{"formula": "CrWN2", "sg": "Pmm2, no. 25", "case": "+1.6% biaxial strain in the (001) plane", "xc": "r2SCAN meta-GGA", "lattice parameter a [Å]": 2.800, "cell length b [Å]": 2.832, "cell parameter along the c axis [Å]": 4.759, "calculated density [g cm⁻³]": 11.61, "average nearest-neighbor distance [Å]": 2.121, "smallest first-neighbour distance of tungsten [Å]": 2.116}
{"formula": "VNi7", "sg": "I4/mmm, no. 139", "xc": "SevenNet-l3i5 (machine-learned potential)", "bulk modulus K [GPa]": 206}
{"formula": "SrLu2HfO6", "sg": "R-3, no. 148", "case": "+2% biaxial strain in the (0001) plane", "xc": "DFT (PBEsol)", "V/N [A^3/atom]": 15.1}
{"formula": "D019 trititanium aluminide", "case": "-1% biaxial strain in the (11-20) plane", "xc": "HSE06 hybrid DFT", "calculated bandgap energy [eV]": 0.00, "measured": "unstrained Ti3Al (P63/mmc): band gap 0 eV (metallic, no gap)"}
{"formula": "Cs3RbSe2", "sg": "Fmmm, no. 69", "xc": "DFT-LDA", "electron effective mass [m_e]": 0.41}
{"formula": "Ni5Ag2Sb", "sg": "I4/mmm, no. 139", "xc": "DFT (PBEsol)", "bulk modulus K [GPa]": 176}
{"formula": "CoAg", "sg": "P2_1/m, no. 11", "xc": "EAM (force field)", "remark": "doubtful", "lowest zone-center optical phonon frequency (negative if imaginary) [cm⁻¹]": 57.20}
{"formula": "PdInSn4", "sg": "P4/mmm, no. 123", "xc": "WC", "V/N [A^3/atom]": 25.8}